Simulation summary

transition-state theory on RPBE with PBEsol's prefactor predicts that isolated Fe(ads) at step B (triangular microfacet) of Ru(0001) (remark: the same calculation in r2SCAN+rVV10 missed its lab check on barriers; the prefactor is assumed, and may be tenfold off) has a rate per path of descending the step by exchange (25 °C) of 0.26 s⁻¹, a rate per path of descending the step by exchange (100 °C) of 110 s⁻¹, a rate per path of descending the step by exchange (250 °C) of 110000 s⁻¹ and a rate per path of descending the step by exchange (400 °C) of 4.9e+06 s⁻¹.

HSE06 on r²SCAN geometries predicts that an O atom (bonded to 2 In and 2 Ga; 3.96 Å from the defect) at an O vacancy holding one H (charge -1; as H on metal; the missing O was bonded to 2 In and 1 Ga; nearest metals In at 1.9 Å, In at 2.1 Å, Ga at 2.4 Å, Ga at 3.3 Å and Ga at 3.4 Å) in amorphous oxide with a metal composition of In:Ga:Zn = 3:2:1 (remark: such values missed their lab check; a learned potential made the glass; it may ionize in a larger cell; metals trap two of the electrons, and in HSE06 such forms are almost never as stable as charge +1) has a quadrupole coupling C_Q of ¹⁷O of 2.30 MHz.